CoFe3Ni (space group No. 99), (110) surface plane, film 6.9 angstroms in thickness by vdW-DF-C09 => net magnetic moment 2.02 μB/atom
Fe5Sc (space group No. 191) by LDA+U+SOC => net magnetic moment 1.29 μB/atom